First-principles data

compound  space group  functional  remark  energy of mixing from RuCu4Al2 and RuPt4Al2 in the I4mm structure [meV/atom]
RuCuPt3Al2  I4mm, no. 107  r2SCAN+SOC  doubtful: it includes the strain energy of another functional's geometry  -121.6